Simulation summary

formula; symmetry; system; method; result
MoRu3Si2; P4/mmm; -; optB88-vdW; volume 13.5 Å³ per atom
ilmenite ZnSnO3; -; +1% uniaxial strain along [0001]; DFT-LDA; electron effective mass 0.18 m₀
CuCoP2O7; C2; at 8 GPa; r²SCAN; calculated energy gap 0.00 eV
zincblende SiGe; -; -2.4% uniaxial strain along [001]; r²SCAN; volume 21.1 Å³ per atom